At the RPBE//r2SCAN+rVV10 level, the reaction Cu(PF3)* + PF3(g) → Cu(PF3)2* at a top Cu atom (originally bonded to 4 Cl) on CuCl2(001) surface (A = 1.67 nm² per surface cell) (remark: not checked against measurements; a lower magnetic state may exist; a state may be metastable; an electron also moves, which the equation doesn't show; another spin state is close in energy; its electronic state is in doubt) shows a reaction energy for uptake of the ligand of 0.09 eV.
At the rev-vdW-DF2//r2SCAN+rVV10 level, the reaction Fe(py)* + pyridine(g) → Fe(py)2* (py = pyridine) at a top Fe atom (originally bonded to 5 Cl) on FeCl2(10-14) surface (A = 1.50 nm² per surface cell) (remark: not checked against measurements; its electronic state is in doubt) shows a reaction energy for uptake of the ligand of -0.71 eV.
According to rev-vdW-DF2//r2SCAN+rVV10, the reaction Pb* + TMEDA(g) → Pb(TMEDA)* (TMEDA = tetramethylethylenediamine) at a top Pb atom (originally bonded to 7 F) on (111)-oriented β-PbF2 surface (A = 1.35 nm² per surface cell) (remark: not checked against measurements) has a reaction energy for uptake of the ligand of -0.97 eV.
At the rev-vdW-DF2//r2SCAN+rVV10 level, the reaction Cd(HCOO)* + F* + HCOOH(g) → Cd(HCOO)2* + HF(g) at a top Cd atom (originally bonded to 7 F) on CdF2(111) surface (A = 1.50 nm² per surface cell) (remark: not checked against measurements; a state may be metastable) shows a reaction energy for uptake of the ligand of -0.20 eV.
At the ωB97M-V//r2SCAN+rVV10 level, the reaction Ni* + F* + H(Me2amd)(g) → Ni(Me2amd)* + HF(g) (Me2amd = N,N'-dimethylacetamidinate) at a top Ni atom (originally bonded to 5 F) on NiF2(110) surface (A = 1.20 nm² per surface cell) (remark: not checked against measurements) shows a reaction energy for uptake of the ligand of -0.83 eV.
At the r2SCAN+rVV10 level, the reaction Zr(NMe2)2* + F* + HNMe2(g) → Zr(NMe2)3* + HF(g) at a top Zr atom (originally bonded to 6 F; already out on the surface, 6.4 Å from its lattice site) on fluorinated monoclinic ZrO2(-111) surface at a F coverage of 18.0 nm⁻² (rebuilt surface geometry, in-plane cell area 1.33 nm²) (remark: not checked against measurements; includes a rearrangement of the surface; the last uptake includes an O atom's return to its site; the surface has many rebuilt forms, and lower ones may exist; the surface is metastable, as it has a lower form) shows a reaction energy for uptake of the ligand of 1.53 eV.
According to HSE06-D3(BJ)//r2SCAN+rVV10, the reaction Zr* + F* + iPrOH(g) → Zr(OiPr)* + HF(g) at the added Zr atom (originally bonded to 6 F) on β-ZrF4(100) decorated with a single ZrF4 unit (A = 1.54 nm² per surface cell) (remark: not checked against measurements) has a reaction energy for uptake of the ligand of 0.01 eV.
According to r2SCAN+rVV10, the reaction Sc(CH3COO)* + CH3COOH(g) → Sc(CH3COO)2* + H* (on O) at a top Sc atom (originally bonded to 5 O) on bare bixbyite Sc2O3(111) (1.67 nm² cell) (remark: not checked against measurements; a state may be metastable) has a reaction energy for uptake of the ligand of -2.18 eV.